Relaxed structures from a DFT study of an extra Cl atom in amorphous Ta50N32O18

They can include metastable forms, forms that only their symmetry keeps from distorting, and reference structures, such as a clean host or a free molecule. Many lattices were held, and may come from another functional. Learned potentials proposed many of the starting structures, and made any amorphous part.

A cell of the glass after its guest was taken out (36 N, 20 O and 56 Ta atoms), relaxed in r2SCAN:
112
Lattice="11.3117 -0.0504 -0.1958 -0.054 11.1777 -0.075 -0.2001 -0.0748 10.9276" pbc="T T T"
N 7.921 3.393 0.102
N 6.938 6.168 0.351
O 0.714 9.953 0.545
Ta 9.644 2.23 0.555
Ta 3.337 4.641 0.64
N 1.494 5.824 0.565
Ta 10.009 10.086 0.635
Ta 11.014 7.017 0.684
O 3.631 0.774 0.766
N 5.271 3.668 0.858
Ta 8.872 5.148 1.063
N 4.311 6.631 1.084
Ta 7.681 7.964 1.175
O 8.002 1.113 1.37
Ta 6.696 10.586 1.397
Ta 0.317 4.297 1.497
N 2.991 9.103 1.526
Ta 6.926 2.792 1.861
N 2.234 3.368 1.879
O 10.422 0.615 1.982
Ta 2.445 6.875 2.106
N 8.512 9.786 2.116
Ta 5.633 5.461 2.185
N 9.362 6.915 2.234
Ta 4.854 8.408 2.237
Ta 3.708 11.009 2.294
O 5.546 1.048 2.408
Ta 1.034 9.211 2.493
O 1.742 0.119 2.844
N 7.587 4.655 2.76
Ta 0.584 1.916 2.853
N 6.577 7.33 3.074
Ta 9.772 8.649 3.302
Ta 8.877 0.525 3.424
Ta 9.379 3.633 3.456
Ta 3.111 4.139 3.549
N 0.142 3.923 3.562
Ta -0.09 6.119 3.741
N 7.752 2.23 3.874
N 2.101 5.971 3.891
Ta 8.184 6.328 4.106
Ta 6.852 9.299 4.065
O 2.097 2.342 4.262
N 0.081 9.736 4.313
O 3.805 0.278 4.411
N 4.795 8.726 4.368
Ta 5.972 1.216 4.462
O 4.537 2.933 4.463
Ta 6.44 3.945 4.453
Ta 2.869 7.954 4.632
N 8.747 9.997 4.61
Ta 1.857 10.556 4.886
Ta 5.462 6.685 5.008
N 9.932 7.188 5.048
Ta 0.328 2.596 5.438
Ta 10.341 10.988 5.444
Ta 3.206 1.905 5.917
Ta 8.563 2.284 5.893
Ta 1.861 5.441 5.882
Ta 4.666 10.207 5.944
N 3.638 6.553 6.042
N 7.268 6.994 6.011
Ta 0.324 8.24 6.003
Ta 10.232 5.241 6.126
N 5.666 4.822 6.165
Ta 8.66 8.619 6.182
N 6.627 9.561 6.176
N 5.179 1.048 6.437
N 10.439 1.569 6.613
O 0.791 10.264 6.634
N 0.54 4.151 6.79
O 8.993 10.606 7.011
Ta 5.598 2.924 7.125
Ta 7.536 5.168 7.114
Ta 7.094 0.225 7.227
N 3.434 3.63 7.21
O 9.059 3.771 7.331
Ta 4.369 5.479 7.712
Ta 2.921 7.895 7.663
Ta 6.182 8.186 7.662
Ta 2.113 0.186 7.833
N 0.823 7.651 7.918
N 9.432 6.153 7.951
Ta 1.715 3.179 8.152
N 8.209 8.455 8.253
Ta 10.088 0.685 8.494
N 6.238 6.208 8.603
Ta 10.365 8.081 8.668
N 2.622 9.692 8.733
O 10.739 9.995 8.713
O 0.863 1.366 8.769
Ta 7.78 2.568 8.782
Ta 4.596 10.136 8.986
O 8.01 0.414 9.104
O 3.688 0.766 9.093
N 5.712 2.56 9.191
N 0.508 4.391 9.335
Ta 9.912 4.561 9.326
Ta 1.206 6.257 9.442
N 9.744 2.531 9.463
Ta 8.069 6.747 9.6
O 4.276 5.166 9.775
N 2.903 7.325 9.788
Ta 7.406 9.653 9.757
O 2.762 3.085 10.035
Ta 6.258 4.479 9.975
Ta 4.928 7.21 10.166
O 5.825 10.892 10.432
Ta 4.284 2.036 10.483
O 10.144 0.48 10.552
Ta 2.084 8.971 10.56
N 9.22 8.3 10.65

A cell of the glass after its guest was taken out (36 N, 20 O and 56 Ta atoms), relaxed in r2SCAN:
112
Lattice="11.3117 -0.0504 -0.1958 -0.054 11.1777 -0.075 -0.2001 -0.0748 10.9276" pbc="T T T"
N 7.928 3.361 0.04
N 6.969 6.138 0.302
O 3.714 0.591 0.522
Ta 9.614 2.172 0.522
N 1.572 5.901 0.543
O 0.68 9.935 0.543
Ta 3.441 4.673 0.611
Ta 11.043 7.042 0.676
Ta 9.982 10.053 0.671
N 5.339 3.628 0.789
O 0.293 2.386 0.896
Ta 8.933 5.104 0.974
N 4.354 6.665 1.063
Ta 7.714 7.92 1.133
O 8.013 1.044 1.293
Ta 0.451 4.339 1.317
Ta 6.697 10.526 1.367
N 2.985 9.075 1.482
Ta 6.989 2.751 1.831
N 2.434 3.443 1.919
O 10.427 0.523 2.017
Ta 2.491 6.876 2.127
N 8.479 9.704 2.142
Ta 5.662 5.452 2.167
N 9.39 6.86 2.19
Ta 4.861 8.421 2.244
Ta 3.728 10.98 2.21
O 5.524 1.024 2.341
Ta 1.045 9.176 2.479
N 7.621 4.622 2.701
O 1.776 0.107 2.814
Ta 0.673 1.899 2.821
N 6.6 7.31 3.043
Ta 9.437 3.581 3.349
Ta 9.797 8.582 3.3
Ta 8.869 0.444 3.401
N 0.188 3.888 3.396
Ta 3.273 4.19 3.56
Ta -0.042 6.022 3.728
N 7.792 2.192 3.82
N 2.134 5.934 3.918
Ta 8.219 6.275 4.068
Ta 6.871 9.265 4.057
O 2.116 2.341 4.276
N 0.098 9.707 4.282
O 3.838 0.248 4.361
Ta 5.988 1.179 4.401
Ta 6.496 3.92 4.416
N 4.833 8.7 4.388
O 4.588 2.927 4.581
Ta 2.897 7.939 4.642
N 8.779 9.954 4.601
Ta 1.894 10.53 4.835
Ta 5.495 6.659 4.97
N 9.97 7.136 5.007
Ta 0.362 2.678 5.449
Ta 10.356 11.001 5.391
Ta 8.591 2.261 5.838
Ta 1.864 5.463 5.941
Ta 3.218 1.873 5.957
N 7.294 6.988 5.968
Ta 0.351 8.202 5.976
Ta 4.665 10.211 5.969
N 5.703 4.833 6.132
Ta 10.278 5.231 6.136
N 3.674 6.564 6.05
Ta 8.688 8.587 6.154
N 6.645 9.554 6.156
N 5.22 1.038 6.37
N 10.487 1.575 6.573
O 0.821 10.247 6.555
N 0.556 4.125 6.901
O 9.02 10.599 6.969
Ta 5.596 2.93 7.05
Ta 7.558 5.176 7.083
Ta 7.096 0.205 7.179
N 3.456 3.637 7.197
O 9.044 3.753 7.298
Ta 2.968 7.971 7.641
Ta 4.405 5.498 7.685
Ta 6.204 8.229 7.69
Ta 1.998 0.146 7.822
N 9.501 6.138 7.939
N 0.908 7.774 7.929
Ta 1.772 3.148 8.202
N 8.279 8.435 8.218
Ta 10.093 0.665 8.455
N 6.263 6.223 8.574
O 10.837 10.021 8.637
Ta 7.779 2.545 8.73
Ta 10.437 8.085 8.65
O 0.866 1.37 8.819
N 2.684 9.882 8.856
O 7.999 0.41 9.039
Ta 4.678 10.193 9.001
N 5.685 2.475 9.105
Ta 9.98 4.519 9.258
N 9.731 2.503 9.398
Ta 1.259 6.253 9.394
N 0.594 4.356 9.502
Ta 8.116 6.719 9.554
O 4.301 5.186 9.747
Ta 7.482 9.625 9.72
N 2.922 7.38 9.752
Ta 6.277 4.462 9.915
O 2.85 3.033 10.042
Ta 4.956 7.234 10.143
O 5.912 10.909 10.39
O 9.996 0.374 10.5
Ta 4.386 2.037 10.525
Ta 2.051 8.98 10.543
N 9.254 8.277 10.62

A cell of the glass after its guest was taken out (36 N, 20 O and 56 Ta atoms), relaxed in r2SCAN:
112
Lattice="11.3117 -0.0504 -0.1958 -0.054 11.1777 -0.075 -0.2001 -0.0748 10.9276" pbc="T T T"
N 7.991 3.356 0.058
N 6.966 6.152 0.284
O 3.59 0.568 0.427
Ta 9.668 2.13 0.503
Ta 3.549 4.696 0.579
N 1.557 5.937 0.589
O 0.619 9.771 0.552
Ta 9.944 10.007 0.638
Ta 11.029 7.032 0.734
N 5.434 3.827 0.801
Ta 8.978 5.104 1.005
O 0.339 2.311 1.062
N 4.335 6.669 1.063
Ta 7.627 7.961 1.137
O 7.96 1.113 1.273
Ta 0.486 4.311 1.306
Ta 6.636 10.594 1.333
N 2.974 9.097 1.5
Ta 6.903 2.828 1.732
O 10.316 0.494 1.964
N 2.576 3.65 1.962
N 9.276 6.932 2.111
N 8.432 9.732 2.112
Ta 3.666 11.047 2.103
O 5.491 1.112 2.222
Ta 5.708 5.534 2.192
Ta 2.493 6.846 2.181
Ta 4.84 8.44 2.215
Ta 1.062 9.143 2.539
O 1.726 0.087 2.719
N 7.639 4.632 2.685
Ta 0.435 1.774 3.023
N 6.642 7.355 3.053
Ta 9.808 8.58 3.279
Ta 8.81 0.479 3.371
Ta 9.447 3.611 3.42
N 0.22 3.804 3.473
Ta 3.508 4.308 3.518
N 7.802 2.223 3.815
Ta 0.13 5.878 3.948
N 2.287 5.916 4.021
Ta 6.891 9.334 3.998
Ta 8.322 6.257 4.06
O 3.907 0.219 4.205
Ta 5.975 1.218 4.321
N 0.093 9.798 4.268
Ta 6.515 3.923 4.404
N 4.845 8.74 4.352
O 1.89 1.913 4.454
O 4.589 2.892 4.469
N 8.801 10.015 4.567
Ta 2.906 7.919 4.7
Ta 1.887 10.75 4.777
Ta 5.584 6.691 4.912
N 10.087 7.184 4.97
Ta 10.423 -0.081 5.441
Ta 0.337 2.895 5.581
Ta 8.564 2.298 5.861
N 7.373 6.99 5.937
Ta 0.422 8.38 5.885
Ta 4.66 10.283 5.918
Ta 3.232 2.107 5.985
Ta 2.143 5.298 6.043
N 5.716 4.81 6.098
Ta 8.689 8.66 6.114
N 6.654 9.587 6.092
N 3.876 6.777 6.185
N 5.232 1.087 6.282
N 10.493 1.667 6.585
Ta 10.666 5.707 6.565
O 0.831 10.387 6.556
O 9.008 10.681 6.932
Ta 7.61 5.145 7.035
Ta 5.671 2.934 7.101
N 0.662 4.233 7.14
Ta 7.028 0.231 7.198
N 3.443 3.704 7.282
O 9.044 3.739 7.399
Ta 6.209 8.216 7.575
Ta 4.479 5.471 7.68
Ta 2.823 7.851 7.67
Ta 2.312 0.214 7.81
N 0.614 7.356 7.756
N 9.3 6.156 8.03
N 8.201 8.482 8.209
Ta 10.148 0.676 8.438
Ta 1.791 3.044 8.469
N 6.28 6.229 8.53
Ta 10.311 8.089 8.633
O 10.731 9.941 8.621
O 0.843 1.236 8.784
Ta 7.849 2.561 8.771
N 2.475 9.661 8.761
Ta 4.541 9.999 8.868
O 7.935 0.425 9.054
N 5.745 2.469 9.131
Ta 10.02 4.523 9.255
N 9.809 2.459 9.433
Ta 1.162 6.099 9.42
Ta 8.049 6.725 9.567
O 4.325 5.152 9.694
N 2.838 7.227 9.735
Ta 7.345 9.669 9.678
Ta 4.148 1.481 9.839
N 0.625 4.148 9.881
Ta 6.281 4.437 9.922
O 2.97 3.015 10.083
Ta 4.91 7.193 10.108
O 5.706 10.883 10.322
O 10.012 0.323 10.481
Ta 2.034 8.862 10.512
N 9.19 8.239 10.614

A cell of the glass with one added Cl atom (1 Cl, 36 N, 20 O and 56 Ta atoms), relaxed in r2SCAN:
113
Lattice="11.033 0.027 0.0699 0.0277 11.1666 0.1442 0.0723 0.1456 11.45" pbc="T T T"
Ta 8.196 1.671 0.431
N 5.397 5.725 0.414
Ta 5.463 0.559 0.507
Ta 6.104 3.697 0.451
N 1.99 1.511 0.689
Ta 5.409 8.902 0.674
N 4.566 2.398 0.822
O 8.408 6.333 0.763
N 10.98 5.132 0.881
Ta 0.107 9.535 1.047
Ta 9.036 4.317 1.057
N 9.117 10.919 1.105
N 10.034 2.474 1.168
N 1.945 7.025 1.211
N 3.822 10.539 1.472
Ta 1.001 3.227 1.635
Ta 3.685 6.055 1.724
Ta 6.81 5.992 1.935
O 10.302 7.821 1.867
N 2.798 4.231 1.977
N 6.735 8.281 2.126
Ta 2.735 8.735 2.145
Ta 1.867 0.32 2.379
Ta 7.463 10.279 2.379
N 5.873 4.07 2.545
Ta 9.86 0.845 2.576
Ta 0.638 6.184 2.602
Ta 7.311 2.613 2.939
Ta 4.154 2.796 2.856
N 8.408 4.763 2.929
N 0.121 10.327 2.943
N 5.136 6.428 3.258
N 0.484 4.291 3.352
Ta 4.783 10.982 3.35
O 4.267 8.889 3.528
N 5.84 1.505 3.609
Ta 9.951 8.784 3.714
O 8.959 2.169 3.996
Ta 6.389 7.947 4.136
Ta 2.415 4.404 4.201
N 10.431 6.732 4.19
N 6.628 10.1 4.277
Ta 5.388 4.751 4.526
Ta 3.558 7.063 4.51
Ta 10.89 2.737 4.608
Ta 8.719 5.793 4.571
O 8.303 7.92 4.617
Ta 2.659 1.468 4.871
Ta 0.467 10.809 4.93
Ta 8.368 0.214 4.987
O 6.879 3.453 5.058
Ta 3.142 9.615 5.207
O 6.829 6.11 5.253
Ta 0.792 7.727 5.332
N 4.267 0.177 5.376
Ta 5.603 1.833 5.637
N 9.599 4.366 5.635
N 1.642 3.145 5.674
N 3.777 5.31 5.731
N 4.885 8.299 5.779
Ta 8.445 2.773 6.345
Ta 5.911 10.111 6.26
N 2.424 8.08 6.548
N 1.56 0.6 6.654
Ta 9.728 9.36 6.656
N 7.844 10.033 6.806
Ta 0.143 4.053 6.945
N 0.512 6.221 6.913
Ta 10.503 1.029 7.017
Ta 3.367 3.5 6.951
O 5.37 3.27 7.159
Ta 2.501 6.034 7.266
O 8.941 7.515 7.292
Ta 3.599 0.361 7.476
Ta 1.383 9.786 7.497
N 5.764 0.533 7.601
Ta 4.025 8.49 7.778
Ta 7.886 0.418 8.071
N 5.88 8.922 8.11
N 7.666 2.568 8.262
N 1.824 4.185 8.257
Ta 10.633 7.329 8.383
Ta 1.505 1.995 8.578
N 3.591 2.19 8.699
Ta 7.726 8.485 8.702
Cl 6.488 6.101 8.784
Ta 5.7 2.154 8.923
O 10.256 4.806 8.898
N 3.315 6.936 8.976
N 10.632 1.192 9.127
Ta 9.504 2.95 9.103
O 2.214 11.081 9.101
O 0.892 8.695 9.186
Ta 10.329 10.281 9.391
Ta 5.525 10.412 9.578
O 9.152 7.146 9.734
O 5.237 3.821 10.045
Ta 0.857 4.406 10.107
Ta 4.416 5.758 10.141
O 0.685 6.56 10.083
N 6.871 0.841 10.172
O 3.876 9.26 10.323
O 2.856 4.628 10.618
N 6.702 8.797 10.556
Ta 3.271 2.629 10.763
Ta 2.289 7.925 10.802
O 8.059 3.717 10.896
Ta 8.063 10.356 10.91
O 0.622 10.818 10.913
Ta 0.218 1.696 11.01
O 9.811 9.063 11.109
Ta 2.719 10.831 11.141
Ta 10.211 7.091 11.437

A cell of the glass after its guest was taken out (36 N, 20 O and 56 Ta atoms), relaxed in r2SCAN:
112
Lattice="11.033 0.027 0.0699 0.0277 11.1666 0.1442 0.0723 0.1456 11.45" pbc="T T T"
Ta 5.433 0.665 0.37
Ta 8.179 1.676 0.406
Ta 6.101 3.703 0.387
N 5.399 5.789 0.397
N 1.95 1.532 0.727
Ta 5.399 8.932 0.653
N 4.524 2.489 0.83
O 8.4 6.34 0.758
N 10.996 5.13 0.904
Ta 9.042 4.317 1.025
Ta 0.13 9.526 1.054
N 9.119 10.917 1.119
N 10.014 2.47 1.179
N 1.916 7.053 1.235
N 3.841 10.554 1.457
Ta 0.966 3.252 1.655
Ta 3.668 6.059 1.723
Ta 6.801 5.987 1.924
O 10.299 7.821 1.873
N 2.758 4.259 2.012
N 6.729 8.293 2.119
Ta 2.736 8.751 2.154
Ta 1.861 0.321 2.392
Ta 7.436 10.287 2.386
N 5.864 4.078 2.526
Ta 9.847 0.846 2.579
Ta 0.629 6.184 2.619
Ta 7.3 2.628 2.913
Ta 4.146 2.822 2.859
N 8.403 4.76 2.915
N 0.116 10.328 2.95
N 5.137 6.429 3.259
Ta 4.803 11 3.312
N 0.466 4.297 3.389
O 4.281 8.902 3.528
N 5.832 1.523 3.608
Ta 9.945 8.784 3.717
O 8.94 2.175 3.979
Ta 6.394 7.952 4.122
Ta 2.406 4.416 4.226
N 10.42 6.735 4.2
N 6.629 10.106 4.283
Ta 5.382 4.755 4.529
Ta 3.562 7.069 4.513
Ta 10.869 2.731 4.623
Ta 8.712 5.788 4.562
O 8.305 7.923 4.623
Ta 2.661 1.467 4.879
Ta 0.462 10.819 4.935
Ta 8.36 0.225 4.995
O 6.871 3.456 5.056
Ta 3.135 9.624 5.187
O 6.829 6.111 5.257
Ta 0.801 7.725 5.33
N 4.281 0.16 5.369
Ta 5.599 1.828 5.641
N 9.577 4.36 5.649
N 1.651 3.138 5.676
N 3.788 5.316 5.74
N 4.896 8.297 5.765
Ta 5.929 10.099 6.263
Ta 8.416 2.783 6.365
N 2.423 8.08 6.552
Ta 9.746 9.373 6.645
N 1.572 0.601 6.656
N 7.852 10.031 6.815
N 0.521 6.216 6.897
Ta 10.504 1.047 7.014
Ta 3.37 3.488 6.96
Ta 0.133 4.043 6.951
O 5.376 3.264 7.159
Ta 2.502 6.014 7.265
O 8.95 7.525 7.29
Ta 3.622 0.328 7.483
Ta 1.402 9.78 7.481
N 5.768 0.522 7.628
Ta 4.075 8.441 7.729
Ta 7.881 0.415 8.081
N 5.94 8.744 8.137
N 7.664 2.579 8.284
N 1.819 4.169 8.27
Ta 10.639 7.311 8.376
Ta 1.493 1.982 8.573
N 3.6 2.187 8.693
Ta 7.831 8.557 8.714
O 10.239 4.827 8.85
Ta 5.699 2.17 8.983
N 3.377 6.911 8.966
N 10.614 1.186 9.132
Ta 9.495 2.96 9.132
O 2.229 11.058 9.093
O 0.891 8.691 9.178
Ta 10.348 10.276 9.391
Ta 5.567 10.313 9.536
O 9.118 7.149 9.719
O 5.398 4.039 9.896
N 6.889 0.754 10.121
Ta 0.803 4.387 10.111
O 0.678 6.555 10.079
Ta 4.244 5.708 10.261
O 3.888 9.231 10.357
N 6.752 8.784 10.557
O 2.792 4.54 10.693
Ta 3.251 2.528 10.771
Ta 2.275 7.931 10.835
O 8.088 3.723 10.857
O 0.644 10.817 10.925
Ta 0.197 1.691 11.021
Ta 8.096 10.344 10.954
O 9.842 9.05 11.11
Ta 2.758 10.834 11.126
Ta 10.205 7.072 11.444

A cell of the glass with one added Cl atom (1 Cl, 36 N, 20 O and 56 Ta atoms), relaxed in r2SCAN:
113
Lattice="11.033 0.027 0.0699 0.0277 11.1666 0.1442 0.0723 0.1456 11.45" pbc="T T T"
Ta 6.184 3.791 0.309
N 5.396 5.7 0.342
Ta 8.262 1.68 0.375
Ta 5.435 0.576 0.526
N 4.659 2.501 0.619
Ta 5.35 8.967 0.616
N 2.005 1.557 0.711
O 8.441 6.358 0.798
N 11.013 5.173 0.873
Ta 9.103 4.325 0.999
Ta 0.061 9.578 1.04
N 10.092 2.482 1.149
N 9.128 10.901 1.124
N 1.974 7.048 1.152
N 3.796 10.548 1.452
Ta 1.01 3.286 1.601
Ta 3.73 6.054 1.61
N 2.858 4.203 1.898
O 10.306 7.867 1.888
Ta 6.855 5.973 1.969
N 6.7 8.31 2.062
Ta 2.74 8.743 2.131
Ta 1.84 0.333 2.358
Ta 7.436 10.314 2.358
N 5.924 4.074 2.463
Ta 9.884 0.852 2.561
Ta 0.738 6.26 2.639
Ta 4.245 2.785 2.718
N 8.472 4.727 2.849
Ta 7.361 2.622 2.861
N 0.107 10.318 2.958
N 5.102 6.436 3.176
N 0.532 4.342 3.321
Ta 4.748 11.003 3.32
N 5.889 1.48 3.495
O 4.233 8.919 3.562
Ta 9.938 8.791 3.778
O 8.995 2.149 3.975
Ta 6.353 7.989 4.031
Ta 2.483 4.343 4.109
N 10.493 6.761 4.232
N 6.612 10.105 4.257
Ta 5.443 4.755 4.417
Ta 3.511 7.034 4.415
Ta 10.948 2.749 4.535
Ta 8.785 5.806 4.484
O 8.235 7.841 4.599
Ta 2.66 1.479 4.866
O 6.934 3.411 4.893
Ta 0.518 10.765 4.924
Ta 8.391 0.183 4.987
N 4.256 0.168 5.332
Ta 0.865 7.753 5.401
Ta 3.182 9.545 5.359
Ta 5.591 1.85 5.489
N 9.652 4.369 5.548
N 3.702 5.293 5.577
N 1.65 3.205 5.659
N 4.946 8.26 5.818
Cl 6.915 5.847 6.237
Ta 8.482 2.777 6.253
Ta 5.904 10.158 6.263
N 1.565 0.644 6.629
Ta 9.725 9.412 6.708
N 2.494 8.191 6.793
N 7.776 9.92 6.84
Ta 3.467 3.582 6.933
Ta 0.109 4.087 6.909
Ta 10.516 1.042 6.986
O 5.494 3.214 6.997
N 0.523 6.271 6.959
Ta 2.55 6.105 7.318
Ta 3.622 0.459 7.423
O 8.899 7.63 7.397
Ta 1.41 9.843 7.533
N 5.748 0.57 7.585
Ta 4.411 8.292 7.866
Ta 7.85 0.38 8.02
O 4.185 5.044 8.103
N 7.724 2.579 8.158
N 1.798 4.187 8.168
Ta 10.616 7.379 8.421
Ta 1.573 2.055 8.516
Ta 7.364 8.512 8.553
N 3.676 2.261 8.732
Ta 5.788 2.275 8.827
N 5.841 7.171 8.815
O 10.317 4.778 8.871
Ta 9.551 2.932 9.047
N 10.751 1.235 9.074
N 3.124 7.08 9.062
O 2.28 11.097 9.067
O 0.85 8.772 9.221
Ta 10.339 10.363 9.387
Ta 5.495 10.534 9.567
O 5.657 4.034 9.849
Ta 4.66 5.948 9.788
O 9.195 7.041 9.773
N 6.877 0.919 10.141
Ta 0.953 4.475 10.084
O 0.702 6.609 10.092
O 3.916 9.338 10.33
N 6.69 8.948 10.47
O 2.928 4.67 10.565
Ta 3.18 2.685 10.758
O 8.166 3.724 10.825
Ta 2.286 7.983 10.772
Ta 8.045 10.418 10.925
O 0.625 10.86 10.898
Ta 0.259 1.738 10.959
O 9.757 9.096 11.06
Ta 2.714 10.86 11.134
Ta 10.221 7.119 11.439

A cell of the glass after its guest was taken out (36 N, 20 O and 56 Ta atoms), relaxed in r2SCAN:
112
Lattice="11.033 0.027 0.0699 0.0277 11.1666 0.1442 0.0723 0.1456 11.45" pbc="T T T"
Ta 6.19 3.789 0.301
N 5.404 5.71 0.323
Ta 8.258 1.677 0.393
Ta 5.44 0.584 0.527
N 4.651 2.509 0.627
Ta 5.369 8.97 0.628
N 2.002 1.56 0.719
O 8.444 6.367 0.786
N 11.017 5.171 0.861
Ta 9.103 4.326 0.982
Ta 0.064 9.582 1.044
N 1.973 7.062 1.126
N 9.124 10.898 1.139
N 10.09 2.481 1.153
N 3.808 10.558 1.46
Ta 1.004 3.282 1.603
Ta 3.729 6.059 1.576
N 2.846 4.222 1.898
Ta 6.844 5.993 1.928
O 10.31 7.878 1.875
N 6.717 8.299 2.077
Ta 2.748 8.749 2.124
Ta 1.838 0.326 2.36
Ta 7.439 10.292 2.377
N 5.936 4.09 2.452
Ta 9.882 0.859 2.576
Ta 0.758 6.258 2.619
Ta 4.25 2.808 2.721
N 8.476 4.743 2.84
Ta 7.361 2.647 2.864
N 0.095 10.316 2.968
N 5.086 6.436 3.141
N 0.518 4.342 3.32
Ta 4.769 11.016 3.333
N 5.914 1.506 3.545
O 4.236 8.921 3.561
Ta 9.928 8.786 3.792
O 8.974 2.167 3.991
Ta 2.465 4.351 4.11
Ta 6.349 7.925 4.058
N 10.492 6.772 4.167
N 6.618 10.097 4.27
Ta 5.419 4.772 4.402
Ta 3.507 7.03 4.398
Ta 10.93 2.761 4.547
Ta 8.793 5.795 4.457
O 8.222 7.797 4.655
Ta 2.659 1.48 4.857
Ta 0.522 10.764 4.929
Ta 8.389 0.187 4.995
O 6.912 3.532 4.973
N 4.259 0.176 5.335
Ta 0.856 7.738 5.408
Ta 3.189 9.542 5.354
Ta 5.597 1.862 5.535
N 9.6 4.418 5.595
N 3.717 5.298 5.584
N 1.659 3.196 5.655
N 4.968 8.234 5.82
Ta 8.464 2.782 6.27
Ta 5.911 10.162 6.263
N 1.564 0.642 6.631
Ta 9.721 9.386 6.692
N 2.508 8.179 6.774
N 7.779 9.914 6.848
Ta 3.468 3.575 6.936
Ta 0.113 4.076 6.906
N 0.528 6.262 6.947
Ta 10.508 1.036 6.988
O 5.499 3.243 7.033
Ta 2.549 6.104 7.315
Ta 3.624 0.456 7.425
O 8.865 7.584 7.375
Ta 1.415 9.837 7.521
N 5.753 0.577 7.572
Ta 4.43 8.283 7.848
Ta 7.855 0.375 8.026
O 4.166 5.039 8.111
N 7.723 2.575 8.171
N 1.793 4.175 8.168
Ta 10.595 7.366 8.408
Ta 1.571 2.045 8.518
Ta 7.375 8.502 8.554
N 3.67 2.259 8.733
Ta 5.783 2.264 8.844
N 5.864 7.145 8.774
O 10.315 4.774 8.869
N 3.135 7.089 9.047
N 10.748 1.227 9.076
Ta 9.553 2.926 9.058
O 2.282 11.086 9.066
O 0.842 8.76 9.203
Ta 10.344 10.349 9.379
Ta 5.5 10.533 9.564
O 5.657 4.036 9.846
Ta 4.668 5.946 9.777
O 9.185 7.048 9.77
N 6.886 0.91 10.143
Ta 0.951 4.472 10.088
O 0.701 6.606 10.074
O 3.926 9.34 10.332
N 6.693 8.941 10.473
O 2.927 4.671 10.566
Ta 3.179 2.682 10.762
O 8.174 3.713 10.814
Ta 2.289 7.988 10.753
Ta 8.045 10.417 10.933
O 0.63 10.852 10.896
Ta 0.254 1.726 10.962
O 9.762 9.101 11.055
Ta 2.722 10.86 11.134
Ta 10.229 7.122 11.433
